Calculated properties

crystal & symmetry & functional & unscreened Drude plasma frequency ħω_p [eV] & unscreened plasma energy (minimum over polarisation directions) [eV] & lowest plasmon frequency [eV] & solar absorptance at zero transmittance [%] & visible transmittance T$_{vis}$ at a film thickness of 10 nm [%] & bandwidth of hyperbolic dispersion [eV] \\
\hline
HfTaMo & Amm2 & r²SCAN & 3.70 & 1.93 & 21.11 & 37 & 14 & 0.00 \\
U2SnN2 & I4/mmm & r²SCAN & 2.95 & 1.09 & 16.03 & 54 & 28 & 0.14 \\